DFT results

r²SCAN predicts that SrBiO2Br(1 1 0) surface in P21/m (t_film = 10.8 Å) has an electron affinity of 2.58 eV.
GGA-PBEsol predicts that MgZrN2(1 1 0) surface in I41/amd (t_film = 4.7 Å) has an electron affinity of 3.59 eV.
optPBE-vdW gives ZnBi2O6(11-20) surface in P-31m (t_film = 10.9 Å) an electron affinity of 7.16 eV.
HSE06+D3 predicts that a 2D sheet of zirconium fluoride in Ccce (number of layers: 1) has an electron affinity of 3.61 eV.
HSE gives ordered Ba0.5Ca0.5Te2(1 0 0) surface in P4/nbm (t_film = 6.9 Å) an electron affinity of 3.52 eV.
HISS predicts that ordered Mg0.2Hg0.4Zn0.4Se(1 0 0) surface in I-4m2 (t_film = 6.2 Å) has an electron affinity of 3.89 eV.
HSE predicts that a slab cut parallel to the (10-10) plane of RbVBr3 (roughly 13 Å in thickness, outermost Rb sites occupied by Cs) (remark: doubtful: this k-mesh is coarse for a metal) has an electron affinity of 1.17 eV.
GGA-PBEsol gives Cu2ZrF8(1 0 1) surface in I422 (t_film = 14.1 Å) an electron affinity of 7.48 eV.
r²SCAN gives CaHgO2(11-20) surface in P63/mmc (t_film = 8.9 Å) an electron affinity of 2.26 eV.
r²SCAN predicts that a neutral O vacancy (V_O) in a sheet of SrO4Cl2 (supercell of 28 atoms) (remark: doubtful) has an electron affinity of 2.09 eV.
r²SCAN predicts that NaLiCuF6(11-20) surface in P312 (t_film = 7.5 Å) has an electron affinity of 7.93 eV.
r²SCAN+D3(BJ) gives a 2D sheet of AuHS in Aem2 (number of layers: 1) an electron affinity of 2.78 eV.
HISS predicts that MgY2HfO6(0 1 0) surface in P21/c (t_film = 8.5 Å) has an electron affinity of 2.11 eV.
sX-LDA gives ordered GaAs0.8Sb0.2(1 0 0) surface in I-4 (t_film = 9.1 Å) an electron affinity of 3.80 eV.
rev-vdW-DF2 gives YSc4N5(1 0 0) surface in I4/m (t_film = 14.4 Å) an electron affinity of 3.48 eV.
AM05 gives BaAgSF(1 0 0) surface in P4/nmm (t_film = 4.2 Å) an electron affinity of 2.46 eV.